## Ga2BN2P (#44)
DFT-PBEsol results
min. optical phonon freq. at Γ (imag. as negative): 167.7 cm^-1
average lattice thermal conductivity at 300 K: 75.43 W/(m K)
isotropic average of the lattice thermal conductivity tensor at 300 K in the absence of isotopic disorder: 80.52 W/(m K)

## In2N (#186), at the lattice parameters of Sc2N
HSE12 results
min. optical phonon freq. at Γ (imag. as negative): 30.71 cm^-1

## Al3NiRu2 (#123)
SevenNet-l3i5 (machine-learned potential) results
min. optical phonon freq. at Γ (imag. as negative): 90.63 cm^-1

## ordered Ta0.5Nb0.5Al3 (#123), at the lattice parameters of TaNbW6
PET-OMat-S (machine-learned potential) results
min. optical phonon freq. at Γ (imag. as negative): -137.5 cm^-1

## ordered Mg0.25Zn0.75S (#215), at the lattice parameters of Zn3CdS4
DFT-PBEsol results
remark: doubtful: two programs disagree under PBEsol
min. optical phonon freq. at Γ (imag. as negative): 89.79 cm^-1

## BiOF (P63mc)
DFT-PBEsol results
min. optical phonon freq. at Γ (imag. as negative): 58.39 cm^-1
mean electronic dielectric constant ε_∞: 5.969
long-wavelength index of refraction (isotropic average): 2.443
birefringence Δn (n_e − n_o): 0.047
experiment: BiOF (zavaritskite, P4/nmm): refractive index = 2.213 (at 589 nm)

## MnInSn (I4mm)
DFT-PBEsol results
min. optical phonon freq. at Γ (imag. as negative): 53.78 cm^-1

## Li6PO5I (#216)
DFT-PBEsol results
min. optical phonon freq. at Γ (imag. as negative): 121.3 cm^-1
mean electronic dielectric constant ε_∞: 3.175
average lattice thermal conductivity at 300 K: 4.615 W/(m K)
isotropic average of the lattice thermal conductivity tensor at 300 K in the absence of isotopic disorder: 4.640 W/(m K)
long-wavelength index of refraction (isotropic average): 1.782
birefringence Δn (n_e − n_o): 0.000